Simulation summary

With r2SCAN, we obtain for the magnesium lanthanum mercury phosphide Mg2LaHgP3 (space group P63/mmc, #194) (remark: doubtful: the smearing may have much effect on the result; without LO-TO splitting) a top optical phonon of 378 cm⁻¹. With LDA, we obtain for La2TeSeHF (space group Imm2, #44) (remark: doubtful: it includes the strain energy of another functional's geometry) an energy of formation of -2.23 eV per atom. With HISS, we obtain for TaRu3Al2 (space group P4/mmm) an elastic constant C33 of 470.0 GPa, an elastic constant C44 of 121.5 GPa, a Poisson's ratio (Hill average) of 0.256, a longitudinal speed of sound in a polycrystal of 6.481 km/s, a transverse speed of sound in a polycrystal of 3.710 km/s and an elastic Debye temperature of 510.1 K. With LDA, we obtain for Ga2SiS (space group I-42d) an energy of formation of -0.30 eV per atom.